Calculated properties

## N on O's site in amorphous In-Ga-Zn oxide (In:Ga:Zn = 1:2:1), at an O site originally bonded to Ga at 1.88 Å, Zn at 2.03 Å, Zn at 2.12 Å, In at 2.32 Å, Fermi level at the conduction band minimum, against ½N2 and ½O2
HSE06 results
remark: a learned potential made the glass; not checked against measurements, and a related check on crystals missed; a single hole may be bound too weakly; one site in one model
formation energy at charge 0: 4.81 eV

## interstitial Cl in amorphous In-Zn-O with an In/Zn atomic ratio of 1/1, at a site where it rests at charge -1 as a chloride ion, with Cl bonded to In at 2.59 Å, Zn at 2.73 Å, Zn at 2.74 Å, In at 2.85 Å, Fermi level at the conduction band minimum, against ½Cl2
DD-PBE0 results
remark: a learned potential made the glass; not checked against measurements; one site in one model
formation energy at charge -1: -0.85 eV

## CCHCHCHC on Al-terminated Al3Ta(110)
optB88-vdW//rev-vdW-DF2 results
remark: the same calculation in rev-vdW-DF2 missed its lab check
formation energy referenced to gas-phase CH4 and H2: 6.40 eV

## NH2 on the (110) surface of molybdenum precovered with 2.7 N(CH3)2 species per nm², cell cross-section 1.12 nm^2
r2SCAN+rVV10//rev-vdW-DF2 results
remark: the same calculation in rev-vdW-DF2 missed its lab check on clean surfaces
formation energy referenced to gas-phase NH3 and H2: -1.27 eV
change in adsorbate binding energy from the clean surface (positive = weakened, negative = strengthened): 0.04 eV

## Cu(CH3N(CH3)CH2C(CH3)O)(dmap) adsorbed on Al-terminated θ-CuAl2(001), dmap: 1-dimethylamino-2-propoxide
rev-vdW-DF2 results
remark: this method missed its lab check; a bond is so stretched that an adsorbate may be little more than its pieces; some starts fell apart, so it may be short-lived
formation energy relative to Cu(s), CH4(g), H2O(g), NH3(g) and H2(g): 6.05 eV

## Al(N(CH3)3) adsorbed on Rh(111) precovered with 9.9 AlCl per nm², cell cross-section 1.01 nm^2
RPBE//rev-vdW-DF2 results
remark: the same calculation in rev-vdW-DF2 missed its lab check on clean surfaces; an adsorbed state may be short-lived
ΔEf [Al(s), CH4(g), NH3(g), H2(g) reference]: 4.11 eV

## CH3C(N)CH2O_ads on copper (111)
optB88-vdW//rev-vdW-DF2 results
remark: the same calculation in rev-vdW-DF2 missed its lab check
formation energy relative to CH4(g), NH3(g), H2O(g) and H2(g): 3.65 eV

## CH2CH adsorbed on N-terminated ε-TaN(10-11)
r2SCAN+rVV10//rev-vdW-DF2 results
remark: the same calculation in rev-vdW-DF2 missed its lab check
formation energy referenced to gas-phase CH4 and H2: 0.81 eV